Computed values

C₈Sc₃Ti₅ (R3̄m) by isotropic Eliashberg theory in r2SCAN -> superconducting critical temperature T_c (isotropic Migdal–Eliashberg, r2SCAN) 0.4 K
C₆CaLa₂ (P2₁/c), temperature: 300 by Boltzmann equation in PET-MAD, on a structure that the potential relaxed and DFT didn't -> MLIP-BTE ⟨κ_lat⟩ at 300 K 2.57 W/(m·K), lattice thermal conductivity along the most conductive direction at 300 K from the Boltzmann transport equation with a machine-learned potential 2.93 W/(m·K), LTC in the most thermally resistive direction at 300 K from the phonon Boltzmann equation with MLIP force constants 2.11 W/(m·K), κ_L anisotropy (max/min) at 300 K from the phonon BTE with an ML potential 1.39, Tr(κ_L)/3 of the isotope-pure crystal at 300 K from the phonon Boltzmann equation with an ML interatomic potential 2.57 W/(m·K), mean relative phonon linewidth at 300 K (BTE, machine-learning potential) 3.38 %
Ba2YNbO6 (I4/m) by Meep, on r2SCAN with the gap of HSE06 -> wire-grid polarizer extinction ratio at 193 nm 44.5 dB, transmission of the wire grid at 193 nm 27 %
Sr4TiTa3O12 (P4/mcc) by DFT-r2SCAN -> maximum on-site magnetic moment 0.58 μB, volume magnetization μ_0M 0.00 T, magnitude of the spin polarization at the Fermi level 0.00 %, FM stabilisation energy against the most favourable competing order -33 meV per magnetic atom
AlB₂Lu₃O₁₂Te (R3) by DFT-HSE06 -> magnetization M 0.00 μB per atom
B₆CrLi₂MgP₁₂Re₂ (P31m) by Boltzmann equation in r2SCAN -> off-diagonal share of the lattice thermal conductivity at 300 K from r2SCAN Boltzmann transport 4.77 %, maximum-to-minimum directional phonon thermal conductivity ratio at 300 K from the r²SCAN functional 7.8, mean phonon Γ/ω (r2SCAN, 300 K) 0.6 %
AgCaI₃ (201) (C2/c) by DFT-r2SCAN (remark: perhaps lowered by a distortion) -> surface energy γ 0.12 J m⁻²
AgCuGeHgTe₄ (105) (I4̄) by r2SCAN+rVV10 -> surface energy γ 0.49 J m⁻²
trirutile Cr₂O₆W (211) by r2SCAN+U -> surface energy γ 1.53 J m⁻²
ordered Ga₀.₇₅Al₀.₂₅Se (P3m1) by Meep, on r2SCAN with the gap of HSE06 -> wire-grid polarizer extinction ratio at 248 nm 47.3 dB, transmission of the wire grid at 248 nm 31 %
Al₅CuW₂ (P4̄m2) by DFT-r2SCAN -> heat of formation -0.20 eV atom⁻¹
Na₂PbSn₄Zn (P1) by DFT-HSE06 -> calculated E_gap 0.00 eV